Computed values

When vanadium (V, which isn't a vacancy) on Ga's site in InGaZnO4 [P2/m] (Ga and Zn ordered in rows, charge 0, spin 1, about Cs symmetry, nucleus: Ga with 5 O at 1.87 to 2.17 Å, 3.32 Å from the atom with the most spin, mean of 2 alike) is calculated with HSE06 (remark: the isotropic part lacks core polarization), the A_iso(⁶⁹Ga) is 7.04 MHz and the dipolar hyperfine coupling T(⁶⁹Ga) (A∥ = A_iso + 2T) is 0.61 MHz. When MoCl₅ on the fluorinated (111) surface of bixbyite In₂O₃ carrying 3.4 bridging F atoms per nm² (coverage 0.56 per nm², intact) is calculated with HSE06-D3//r2SCAN+rVV10 (remark: not checked against measurements; at best metastable, as a reacted form is lower in r2SCAN+rVV10; a bond of the surface opens), the electronic adsorption energy ΔE_ads, exothermic negative is -2.44 eV. When an In atom (bonded to 5 O and 1 H; to 6 O without the defect; 1.90 Å from the defect) at interstitial H (charge -1; as H on metal; nearest metals In at 1.8 Å, In at 1.9 Å, Zn at 3.0 Å, In at 3.2 Å and Ga at 3.2 Å) in a-In–Ga–Zn–O with cation ratio In:Ga:Zn = 3:2:1 is calculated with LAK on r2SCAN geometries (remark: such values missed their lab check, which had only other elements; a learned potential made the glass; usually not the lowest form at this charge; includes a lasting rearrangement of the glass), the ¹¹⁵In quadrupole coupling C_Q (eQV_zz/h) is 205 MHz. We ran PBE0-D3(BJ)/SMD//B3LYP-D4 on the aqueous cleavage of the Si-Sn bond of SiH2(OH)-SnH3 (a cluster model of SiGeSn) by HF2⁻ (3 further explicit waters, etchant at 1 mol/L, associative path) (remark: this method missed its lab check; the change with temperature is unreliable; rough, as its top isn't a saddle) and found that its common logarithm of the transition-state theory (TST) rate per bond per second in 1 molar etchant at 80 °C is 4.0. When Pb-substituted 4H-SiC (P63mc, 6.25% of Si atoms replaced, dopant density 3.0×10²¹ cm⁻³) (periodic array of neutral dopants, site beside 4 C (hexagonal), at the undoped r2SCAN lattice, site symmetry 3m, no spin-orbit coupling) is calculated with HSE06 on r2SCAN geometries (remark: not checked against measurements; another form is close in energy, and other methods may prefer it), the rms electron–impurity matrix element times supercell volume at momentum transfer 1.18 Å⁻¹, 0.00 eV from the band edge is 34 eV Å³. When the reaction Si2H6* → SiH3SiH2* + H* on Ni/Si-terminated NiSi(111) precovered with 1.9 (EtCp) per nm² (1.54 nm² cell) is calculated with harmonic transition-state theory on r2SCAN+rVV10//rev-vdW-DF2 (remark: the same calculation in rev-vdW-DF2 missed its lab check on clean surfaces' barriers; any barrier to entering the layer is left out), the log10 of the reactive sticking coefficient at 300 °C, neglecting site blocking by the layer is -0.1. When the reaction Ga-O + H2S → Ga-SH + H-O of one molecule with one Ga-O bond in amorphous Ga2O3 (at one 1.88 Å bond picked as typical, with the attacked Ga bonded to 4 O, and the leaving O to 3 Ga at angles of 123° and 136° to the bond, before the molecule comes) is calculated with r2SCAN+rVV10 (remark: a learned potential made the glass), the Bader charge on the attacked Ga atom is 1.94 e and the QTAIM charge of the leaving O atom is -1.33 e. When a bismuth dopant on an aluminum site in α-aluminum trifluoride [R-3c] (with the pure elements as reservoirs) is calculated with HSE06 (remark: not checked against measurements), the ΔE_f(q = -2) with the Fermi energy at the VBM is 25.91 eV. When the gas-phase reaction MoHCl₄ + H₂ → MoH₂Cl₃ + HCl is calculated with r2SCAN-D4//ωB97X-D3(BJ) (remark: the same calculation in ωB97M-V missed its lab check on activation energies; a lower saddle may exist), the enthalpy barrier at 298 K with respect to the free reactants on the doublet potential energy surface is 85.3 kJ/mol. We ran harmonic transition-state theory on optB88-vdW//rev-vdW-DF2 on the reaction CH3OH* → CH3* + OH* on Ru(10-15) precovered with 1.2 dmbd per nm² (1.69 nm² cell, dmbd: 2,3-dimethylbutadiene) (remark: the same calculation in rev-vdW-DF2 missed its lab check on clean surfaces' barriers) and found that its log10 of the forward rate coefficient in s⁻¹ at 200 °C is 0.3, its log10 of the forward rate coefficient in s⁻¹ at 300 °C is 2.5, its log10 of the forward rate coefficient in s⁻¹ at 400 °C is 4.0, its log10 k_b (s⁻¹ per site, unit coverages) at 300 °C is -11.0 and its log10 of the reactive sticking coefficient at 300 °C, neglecting site blocking by the layer is -5.4. When a Ti atom (in I3Ti; bonded to 3 I, and to 3 N of the surface) of the adsorbed product of the step N-H* + TiI4 → N-TiI3* + HI on TiN(111), with a full layer of NH in the places of the next N (coverage 1.08 per nm²) is calculated with RPBE ΔSCF on r2SCAN+rVV10 geometries (remark: its lab check passed, but had no case like this; an idealized termination; its calibration, in a metal, may not carry over; the product may have lower forms; less sure for a transition metal in a compound), the Ti 2p3/2 core-level binding energy relative to E_F (calibrated against one experimental peak) is 455.34 eV. When the appearance of Cl⁺ from gaseous WCl₄(NH₂) under electron impact (co-products: WCl₃(NH₂) + 2 e⁻) is calculated with CCSD(T)//ωB97X-D3(BJ) (remark: not checked against measurements), the minimum energy thermochemically required for the reaction at 0 K is 16.24 eV. When a Cl atom (in Cl4W; bonded to W, and to 2 W of the surface) of reacted WCl6 (split into Cl4W (on W) and 2 × Cl (on W)) on bare (110)-oriented tungsten surface (coverage 0.88 per nm²) is calculated with PBEsol ΔSCF on r2SCAN+rVV10 geometries (remark: not checked against measurements; other products may be lower), the BE(Cl 2p3/2) + Φ(adsorbate-free surface) − BE(Cl 2p3/2, Cl bonded to W in WCl₆ gas) is -1.28 eV. We ran r2SCAN+rVV10 on the reaction P-O + H2S → P-SH + H-O of one molecule with one P-O bond in borophosphosilicate glass (BPSG) with 3 B and 2 P atoms per 14 Si atoms (Si₂₈B₆P₄O₇₅ cell) (at one 1.57 Å bond picked as typical, with the attacked P bonded to 4 O, and the leaving O to 1 P and 1 Si at an angle of 123° to the bond) (remark: the glass is a bond-switching model) and found that its zero-point vibrational energy correction for the pre-reactive complex with respect to the separated molecule and glass is 0.06 eV, its zero-point correction to E_TS, with the free gas and the empty glass as reference is 0.00 eV and its zero-point energy correction to the reaction energy (relative to the free gas and the empty glass) is 0.15 eV. We ran LAK on r2SCAN geometries on an O atom (bonded to 2 In and 2 Zn; 3.24 Å from the defect) at an O vacancy (charge +2; the missing O was bonded to 3 Zn; nearest metals Zn at 2.1 Å, Zn at 2.2 Å, Zn at 2.8 Å, Zn at 2.8 Å and Zn at 3.2 Å) in amorphous InZnO_x (In/Zn = 1/2) (remark: such values missed their lab check; a learned potential made the glass; the sign means little, as η is near 1) and found that its ¹⁷O C_Q is -3.37 MHz. When the etch step (*N)2(*NH)SiH + H2O(g) → (*N)2SiH(OH)···*NH2 (H2O adding across the Si-N back bond (to *NH)) on β-Si₃N₄(0001) with surface group densities of 6.0 nm⁻² for NH₂ and 6.0 nm⁻² for NH (1.50 nm² cell) is calculated with rev-vdW-DF2//r2SCAN+rVV10 (remark: not checked against measurements), the adsorption energy of the pre-reaction complex (negative if exothermic) is -0.55 eV.